niobium trisulfide-HP by r²SCAN+rVV10 -> atomic volume 18.9 A^3/atom
Ta2Te2O11 [C2/c] by HSE06 hybrid DFT -> theoretical minimum vertical gap between the valence and conduction bands 2.98 eV